Simulation summary

compound & space group & system & theory & result \\
\hline
ordered Sn0.25Si0.75 & No. 122 & - & HSE06 & ρ 3.635 g/cm³; average distance from each atom to its closest neighbor 2.418 Å; cell parameter a 5.717 Å; c-axis lattice parameter 11.35 Å; mean nearest-neighbour (NN) distance of tin for a coordination number of 4 2.586 Å \\
Ba1 Ge1 Pd1 Ru1 Si1 & No. 21 & 2 + 2 superlattice & r²SCAN & ρ 6.926 g/cm³; average distance from each atom to its closest neighbor 2.613 Å; cell parameter a 5.884 Å; lattice parameter b 12.34 Å; c-axis lattice parameter 11.77 Å; mean nearest-neighbour (NN) distance of germanium for a coordination number of 4 2.460 Å \\
Ti4Ga2GeC & P-3m1 & 1 + 1 superlattice & r²SCAN & ρ 5.718 g/cm³; average distance from each atom to its closest neighbor 2.511 Å; cell parameter a 3.016 Å; c-axis lattice parameter 15.32 Å; mean nearest-neighbour (NN) distance of carbon for a coordination number of 6 2.096 Å; mean nearest-neighbour (NN) distance of germanium for a coordination number of 6 2.756 Å \\
Co1 Mn1 N2 & No. 115 & 4 + 4 superlattice & r²SCAN & ρ 6.249 g/cm³; average distance from each atom to its closest neighbor 1.821 Å; cell parameter a 2.968 Å; c-axis lattice parameter 17.12 Å; mean nearest-neighbour (NN) distance of cobalt for a coordination number of 4 1.832 Å; mean nearest-neighbour (NN) distance of manganese for a coordination number of 4 1.827 Å \\
B4 Co1 Cr4 Ni1 & No. 59 & 2 + 2 superlattice & r²SCAN & ρ 7.089 g/cm³; average distance from each atom to its closest neighbor 1.965 Å; cell parameter a 3.019 Å; lattice parameter b 6.584 Å; c-axis lattice parameter 8.693 Å; mean nearest-neighbour (NN) distance of cobalt for a coordination number of 4 1.988 Å \\
Cu1 Ni1 & No. 164 & 2 + 2 superlattice & PBEsol & ρ 9.368 g/cm³; average distance from each atom to its closest neighbor 2.459 Å; cell parameter a 2.474 Å; c-axis lattice parameter 8.179 Å; mean nearest-neighbour (NN) distance of nickel for a coordination number of 12 2.472 Å; mean nearest-neighbour (NN) distance of copper for a coordination number of 12 2.495 Å \\
P1 S2 Te1 & No. 1 & - & PBEsol & ρ 3.178 g/cm³; average distance from each atom to its closest neighbor 2.205 Å; cell parameter a 4.801 Å; lattice parameter b 6.035 Å; c-axis lattice parameter 8.858 Å; mean nearest-neighbour (NN) distance of phosphorus for a coordination number of 3 2.142 Å \\
Ir1 Nb1 Si1 & No. 216 & - & HSE06 & ρ 10.17 g/cm³; average distance from each atom to its closest neighbor 2.552 Å; cell parameter a 5.893 Å; mean nearest-neighbour (NN) distance of iridium for a coordination number of 8 2.552 Å \\
BaCaZn2Bi2H2 & Pm & 1 + 1 superlattice & HSE06 & ρ 6.599 g/cm³; average distance from each atom to its closest neighbor 2.184 Å; cell parameter a 5.128 Å; lattice parameter b 4.555 Å; c-axis lattice parameter 7.843 Å; β angle of the conventional unit cell 90.61 ° \\
Ag1 Au1 Pd1 Se1 & No. 38 & 1 + 1 superlattice & r²SCAN & ρ 10.99 g/cm³; average distance from each atom to its closest neighbor 2.554 Å; cell parameter a 5.958 Å; lattice parameter b 8.926 Å; c-axis lattice parameter 5.571 Å; mean nearest-neighbour (NN) distance of silver for a coordination number of 13 3.106 Å \\
Gd2Ir3Rh3C2 & R-3m & 1 + 1 superlattice & PBEsol & ρ 14.13 g/cm³; average distance from each atom to its closest neighbor 2.249 Å; cell parameter a 5.875 Å; c-axis lattice parameter 14.43 Å; mean nearest-neighbour (NN) distance of rhodium for a coordination number of 2 2.068 Å; mean nearest-neighbour (NN) distance of iridium for a coordination number of 2 2.090 Å \\
Ag1 Ga3 P2 Se2 & No. 115 & - & HSE06 & ρ 4.931 g/cm³; average distance from each atom to its closest neighbor 2.419 Å; cell parameter a 3.901 Å; c-axis lattice parameter 11.88 Å; mean nearest-neighbour (NN) distance of phosphorus for a coordination number of 4 2.371 Å \\